* Fe2Co2Al7 (space group R-3m): r2SCAN G 58 GPa, modulus of elasticity in tension 148 GPa